Computed values

compound  space group  case  theory  remark  result
amorphous In-Ga-Zn oxide (In:Ga:Zn = 10:1:1)  -  In atom (with a share of the trapped electrons; neighbours O at 2.07, 2.11 and 2.13 Å; nearest metal In at 3.17 Å; 3.86 Å from the defect) at an O vacancy holding one H (charge -1; as H on metal; the missing O was bonded to 3 In; nearest metals In at 2.1 Å, In at 2.1 Å, In at 3.1 Å, In at 3.6 Å and Ga at 3.7 Å)  r2SCAN  a learned potential made the glass; it may ionize in a larger cell; metals trap two of the electrons, and in HSE06 such forms are almost never as stable as charge +1; includes a lasting rearrangement of the glass  increase in s-electron count within the atomic sphere relative to the same atom without the defect 0.14
Mg2Ir5B2As  P4/mbm  r2SCAN structure  HSE06 + Boltzmann transport with a constant mean free path  the same calculation in r2SCAN missed its lab check; may not be converged; so anisotropic that a polycrystal's value can lie far from the mean  normal Hall coefficient at 295 K (low field along a, negative for n-type conduction) 2.35 ×10⁻¹⁰ m³/C; low-field ordinary RH (295 K, H ∥ c) -4.07 ×10⁻¹⁰ m³/C; orientationally averaged weak-field ordinary Hall coefficient at 295 K 0.210 ×10⁻¹⁰ m³/C
reaction Ru(EtCp)* → Ru* + (EtCp)* on Ru(10-15)  -  -  r2SCAN+rVV10//rev-vdW-DF2  this method puts whole depositions too far uphill  ΔrE for separately adsorbed species 0.49 eV
single hydrogen atom at an oxygen vacancy site in amorphous In-Ga-Zn oxide, cation ratio In:Ga:Zn = 2:3:1  -  q = -1, H–Zn = 1.64 and 1.66 Å, nearest O at 2.48 Å from H  r2SCAN  a learned potential made the glass; this method's wavenumbers just missed their lab check  largest harmonic wavenumber of the hydrogen vibrations 1531 cm^-1; Bader charge of the hydrogen atom -0.45 e
a-Si3N4 slab terminated by NH2 (4.3 nm⁻²) and NH (4.3 nm⁻²)  -  reaction [C5H7O2]* + Hf(MeCp)2Me2 → Me* + [C5H7O2]Hf(MeCp)2Me (Hf(MeCp)2Me2 = dimethylbis(methylcyclopentadienyl)hafnium) at a full inhibitor layer of acetylacetone (enol) (bound by Hacac + NH2* → C5H7O2* + NH3; 3.4 per nm²), less one molecule per cell,, 1.16 nm² supercell  HSE06-D3(BJ)//r2SCAN+rVV10  not checked against measurements; from a constrained structure, not a true saddle; its edge-sharing tetrahedra may be unusually reactive; one patch of a glass that a learned potential made; the slab has a lower form  apparent barrier (transition state vs. separated reactants) 3.42 eV; ΔE‡ (from the adsorbed state) 4.36 eV
Si(100)-(2×1), with one H on each dimer atom  -  bis(ethylbenzene)molybdenum adsorbed, 1.18 nm² cell  r2SCAN+rVV10  not checked against measurements; a structure isn't fully relaxed; an electron probably moves on adsorption; crowded by its periodic images  molecular ΔE_ads (negative for binding) -0.73 eV
F/NiAl(110) with 1.1 F atoms nm⁻² adsorbed on the originally clean surface  -  0.92 nm² surface cell  RPBE//r2SCAN+rVV10  r2SCAN+rVV10 missed its lab check on level shifts  work function 5.09 eV; work function change upon surface modification 0.47 eV
Si-O scission by OH⁻ (aqueous, HSQ cluster model SiH(OSiH3)2-OSiH3)  -  microsolvated by 3 extra waters, 1 mol/L etchant, associative route  B3LYP-D4/C-PCM  this method missed its lab check  free energy rise between the two structures that determine the ωB97M-V barrier (25 °C) 48.2 kJ mol⁻¹